DFT results

HSE predicts that Zn3GeP2S2 (space group Pmc21) has a net magnetization of 0.00 Bohr magnetons per atom. r²SCAN predicts that FeSr2H6 (space group Fm-3m) has a net magnetization of 0.00 Bohr magnetons per atom. r²SCAN+rVV10 gives GaLiGe (space group P63mc) a net magnetization of 0.00 Bohr magnetons per atom. GGA-PBEsol gives Ra2SrCa (space group P4/mmm) a net magnetization of 0.00 Bohr magnetons per atom. r²SCAN predicts that ScCa2AsO6 (space group P21/c) has a net magnetization of 0.00 Bohr magnetons per atom. GGA-PBE gives Ta2SnPbS4 (space group P-3m1) a net magnetization of 0.00 Bohr magnetons per atom. r²SCAN gives Ga3CuP2S2 (space group Pmn21) a net magnetization of 0.00 Bohr magnetons per atom. r²SCAN+rVV10 gives Hf5Ca4N8 (space group P-3m1) a net magnetization of 0.00 Bohr magnetons per atom. r²SCAN+rVV10 predicts that BiAgLi2Br6 (space group C2) has a net magnetization of 0.00 Bohr magnetons per atom. r²SCAN gives KNa4Cl5 (space group I4/m) a net magnetization of 0.00 Bohr magnetons per atom. r²SCAN gives InSbTe2 (space group P4/mmm) a net magnetization of 0.00 Bohr magnetons per atom. r²SCAN+rVV10 gives Rb2BiSe6 (space group R-3) a net magnetization of 0.00 Bohr magnetons per atom.